MS-PBEl run on Fe3Ir (100) [Pmmn, no. 59], slab thickness = 6.0 Å finished: net magnetization = 2.01 μ_B/atom
r²SCAN run on Rb3KSn2I12 [P1, no. 1] (remark: doubtful) finished: hole conductivity effective mass (directional harmonic mean) = 1.626 m_e
PBEsol run on CaV2O5 [P21/m, no. 11] (remark: doubtful: it relaxed to a cell whose proportions differ from the given one's by over 8%) finished: largest single-site spin moment (m_max) = 0.691 μ_B
WC run on TiIrZnGa (110) [F-43m, no. 216], slab thickness = 12.9 Å (remark: doubtful: it includes the strain energy of another functional's geometry) finished: surface formation energy = 1.69 J m⁻²
r²SCAN run on BaMgAu [P4/nmm, no. 129] finished: V/N = 30.7 A^3/atom
HISS run on HfNb2C3 [P-3m1, no. 164], Mo_Nb defect, 1/8 substitution finished: density of states N(E) averaged over approximately EF ± 0.4 eV = 0.186 states/eV per atom
PBEsol run on Co4NiCu [R3, no. 146] finished: density of states N(E) averaged over approximately EF ± 0.4 eV = 1.038 states/eV per atom, spin polarisation in the vicinity of the Fermi level = -63.95 %, largest single-site spin moment (m_max) = 1.670 μ_B
HSE06 run on Cr2O3 (010) [Immm, no. 71], slab thickness = 7.7 Å (remark: not the ground state) finished: largest single-site spin moment (m_max) = 2.903 μ_B
HSE06 run on PdAgO3 [Cmmm, no. 65], S_O defect (3-fold site), 1/18 substitution finished: density of states N(E) averaged over approximately EF ± 0.4 eV = 0.242 states/eV per atom
HSE06 run on NbTe4 [P4/mcc] finished: theoretical bandgap = 0.00 eV; vs experiment: band gap 0 eV (metallic, no gap)
PBEsol run on Ti4AgZn [P4/mmm], (110) surface, 6.2 Å film finished: surface formation energy = 2.11 J m⁻²
SOGGA run on YFe4As2 [P42/mnm, no. 136], P_As defect, 1/8 substitution (remark: doubtful: it includes the strain energy of another functional's geometry) finished: substitution energy = -0.90 eV
r²SCAN run on W4Mo5 [I4/mmm, no. 139], vanadium at the W position, x_V = 8.33% finished: unit-cell edge length a = 9.456 Å, cell parameter along the c axis = 3.150 Å, ⟨dNN⟩ (dopant site, 8-fold coordination) = 2.717 Å, relative change in volume per atom = -0.689 %
PBEsol run on Fe2O3 [R-3c, no. 167], Ge_O defect, 1/24 substitution finished: ⟨dNN⟩ (dopant site, 4-fold coordination) = 2.190 Å, relative change in volume per atom = 8.766 %
r²SCAN run on Cu2AlGaSe2Te2 [C2, no. 5] finished: V/N = 24.5 A^3/atom
HISS+SOC run on MgNi2Ga (110) [P4/mmm, no. 123], slab thickness = 4.1 Å (remark: doubtful) finished: density of states N(E) averaged over approximately EF ± 0.2 eV = 0.486 states/eV per atom
HSE06 run on Ni3GeSe4 [I-42m, no. 121], Se_i (q = 0) defect, relative to the pure elements, supercell of 32 atoms (remark: doubtful: it includes the strain energy of another functional's geometry) finished: E_form = -0.95 eV
rVV10 run on LiO (001) [Pnma, no. 62], slab thickness = 15.4 Å (remark: doubtful: it includes the strain energy of another functional's geometry) finished: surface formation energy = 1.15 J m⁻²
PBEsol run on Cs2SnZn2Te4 [C2/m], (010) surface, 6.7 Å film finished: surface formation energy = 0.32 J m⁻²
r²SCAN run on A15 Nb3Ge [Pm-3n], Li substituting for Ge, 6.25% Li finished: unit-cell edge length a = 5.147 Å, ⟨dNN⟩ (dopant site, 12-fold coordination) = 2.923 Å, relative change in volume per atom = 0.005 %
PBEsol run on CuAuSn (100) [I4/mmm, no. 139], slab thickness = 4.1 Å finished: electron work function = 4.33 eV
LDA run on Zr3NiCu2Al3 [P-62m], (10-10) surface, 5.6 Å film (remark: doubtful: it includes the strain energy of another functional's geometry) finished: surface formation energy = 2.31 J m⁻²
PET-OMat-S (machine-learned potential) run on Ca6SeTe4S [C2/m, no. 12] finished: shear sound speed (polycrystalline) = 2.563 km s⁻¹, Debye temperature (elastic) = 272.0 K
HSE06 run on Hf3Au2CuAl3 [P-62m], (10-10) surface, 5.8 Å film finished: electron work function = 3.93 eV
HSE06 run on Fe3Co2Ni3 (110) [P4mm, no. 99], slab thickness = 3.4 Å finished: density of states N(E) averaged over approximately EF ± 0.2 eV = 0.199 states/eV per atom, spin polarisation in the vicinity of the Fermi level = 0.44 %, largest single-site spin moment (m_max) = 3.322 μ_B
HSE06 run on Ti2Ru3Ni2Al3 [P4mm, no. 99], v_Ti (q = 0) defect (next to 1 Al, 8 Ru and 5 Ti), supercell of 40 atoms finished: density of states N(E) averaged over approximately EF ± 0.4 eV = 0.291 states/eV per atom
PBEsol run on Co2AgAl [P3m1, no. 156] finished: softest optical mode frequency at q = 0 (negative if unstable) = 73.69 cm-1
HSE06 run on IrAsTe [Pmn21] finished: theoretical Eg (direct) = 1.871 eV, hole conductivity effective mass (directional harmonic mean) = 0.258 m_e
r2SCAN+SOC run on ScZrRuIr [F-43m, no. 216] finished: V/N = 17.0 A^3/atom
r²SCAN run on Mo2S2SeTe [Pm], sheet, 4 layers (remark: doubtful) finished: electron affinity (EA) = 3.81 eV
vdW-DF run on CaNi2In2 [I4/mmm] finished: density of states N(E) averaged over approximately EF ± 0.2 eV = 0.660 states/eV per atom
PBEsol run on MgS [Pmmn, no. 59], Au_Mg defect (site 2 of 2), 1/24 substitution finished: net spin magnetic moment per cell = 1 μ_B, largest single-site spin moment (m_max) = 0.260 μ_B